DFT results

| crystal | space group | case | theory | result |
|---|---|---|---|---|
| Ti3MoAl8 | Imm2 | neutral C interstitial, 24-atom cell | r2SCAN meta-GGA | electronic density of states near the Fermi level (within about 0.4 eV) 0.476 states/eV per atom |
| Fe | - | film with its surfaces parallel to the (110) planes, approx. thickness 14 Å, Cu instead of the outermost Fe | DFT (PBEsol) | calculated energy band gap 0.00 eV |